r2SCAN meta-GGA gives defect chalcopyrite CdAl2S4 in I-4 (+1.2% biaxial strain in the (110) plane) a lattice constant c of 10.27 Å, a density of 3.031 g/cm³, a mean distance to the nearest neighbour of 2.302 Å, a shortest distance from Al to its first shell of neighbours of 2.258 Å, a longest distance from Al to its first shell of neighbours of 2.269 Å and a strain normal to the (110) plane of -0.802 %. When unstrained CdAl2S4 (tetragonal, I-4) is measured, c = 10.32 Å. When unstrained CdAl2S4 (thiogallate, I-4) is measured, the density is 3.06 g/cm³.